First-principles data

According to PBEsol, K3Ta2BiO9 (P-3m1) (+0.75% biaxial strain in the (0001) plane) has a lowest zone-center optical phonon frequency (negative if imaginary) of 128.5 cm^-1.
According to r2SCAN, BaSrLu2Se6 (Cm) has a D_calc of 5.540 g cm⁻³, a mean nearest-neighbour distance of 2.732 Å, a cell length a of 14.94 Å, a unit-cell edge length b of 5.539 Å, a cell parameter along the c axis of 7.892 Å and an interaxial angle β in the conventional cell of 105.7 degrees.